We ran r2SCAN on Hf<sub>0.25</sub>Zr<sub>0.75</sub>O<sub>2</sub> in the polar orthorhombic phase (space group Pca2_1, No. 29) with uncompensated V_O on 3.12% of O sites (unstressed, disorder represented by a single Zr<sub>24</sub>Hf<sub>8</sub>O<sub>62</sub> quasirandom cell) (remark: not checked against measurements) and found that its a is 5.273 Å, its b-axis lattice parameter is 5.063 Å and its cell parameter c is 5.070 Å.
When zinc blende Ga<sub>0.75</sub>Sc<sub>0.25</sub>N doped with 4.17% Lu on the cation sites (unstressed, disorder represented by a single Ga<sub>34</sub>Sc<sub>12</sub>Lu<sub>2</sub>N<sub>48</sub> quasirandom cell) is calculated with r2SCAN (remark: not checked against measurements), the a is 4.619 Å.